## Hf<sub>3</sub>Si<sub>2</sub>S in Pmmn
DFT-r2SCAN results
density: 10.16 g/cm³
energy above competing phases: 72 meV/atom
cohesive energy: 6.29 eV/atom
states at Fermi level: 0.30 per eV per atom